iPrOH adsorbed on fluorinated rutile TiO2(110), with 5.2 terminal F and 5.2 bridging F per nm², intact molecule, surface coverage 0.87 nm^-2 | HSE06-D3//r2SCAN+rVV10 (remark: not checked against measurements; depends on the slab's thickness; the surface is metastable, as it has a lower form) | Ead (negative values indicate attraction to the surface): -0.63 eV
HBr adsorbed at the fluorinated (0001) face of α-Al2O3, 15.3 bridging F per square nanometre, intact molecule, surface coverage 0.73 nm^-2 | RPBE-D3//r2SCAN+rVV10 (remark: not checked against measurements) | Ead (negative values indicate attraction to the surface): -0.17 eV